Simulation summary

Within GGA-PBE, ordered InTe0.5Se0.5 [Pmn21] is found to have a mean separation ⟨d⟩ between tellurium and its 3 closest neighbors of 2.892 Å.
ordered BiSbTe2.75Se0.25 [Pm] was studied in PBE+D3(BJ), where its mean separation ⟨d⟩ between tellurium and its 3 closest neighbors equals 3.092 Å and its mean separation ⟨d⟩ between selenium and its 3 closest neighbors equals 2.845 Å.
Within PBE+D3(BJ), Bi2Sb2Se3Te2S [Cm] is found to have a mean separation ⟨d⟩ between tellurium and its 3 closest neighbors of 3.059 Å and a mean separation ⟨d⟩ between sulfur and its 3 closest neighbors of 2.726 Å.
Cr5Te3S5 [Cm] was studied in GGA-PBEsol, where its mean separation ⟨d⟩ between tellurium and its 3 closest neighbors equals 2.635 Å and its mean separation ⟨d⟩ between sulfur and its 3 closest neighbors equals 2.400 Å.
ordered GaTe0.125S0.125Se0.75 [Cm] was studied in r2SCAN+D3(BJ), where its mean separation ⟨d⟩ between tellurium and its 3 closest neighbors equals 2.604 Å and its mean separation ⟨d⟩ between sulfur and its 3 closest neighbors equals 2.373 Å.
ordered BiSbSe1.5Te1.5 [Pm] was studied in PBE+D3(BJ), where its mean separation ⟨d⟩ between tellurium and its 3 closest neighbors equals 3.047 Å.
Within GGA-PBEsol, Bi4P4Te3S3 [P2/m] is found to have a mean separation ⟨d⟩ between tellurium and its 3 closest neighbors of 2.861 Å and a mean separation ⟨d⟩ between sulfur and its 3 closest neighbors of 2.562 Å.
Within PBE+D3(BJ), ordered BiSbTe2.5Se0.5 [Pm] is found to have a mean separation ⟨d⟩ between tellurium and its 3 closest neighbors of 3.081 Å and a mean separation ⟨d⟩ between selenium and its 3 closest neighbors of 2.895 Å.